We ran PBEsol on lutetium(III) telluride(001) in Fddd, orthorhombic (18.9 Å film) and found that its VBM depth below vacuum is 4.82 eV.